Calculated properties

N1 Sn1 Sr3 (Pm-3m) was studied in r2SCAN+rVV10, where its interband ε_2 at 0.5 eV equals 17, its interband ε_2 at 0.75 eV equals 18, its interband ε_2 at 1 eV equals 9.0, its interband ε_2 at 1.25 eV equals 4.4, its interband ε_2 at 1.5 eV equals 3.9 and its interband ε_2 at 2 eV equals 1.3.
VMoO5 (vanadyl molybdate) (P-1) was studied in r2SCAN+U, where its magnetic moment per atom equals 0.00 Bohr magnetons per atom.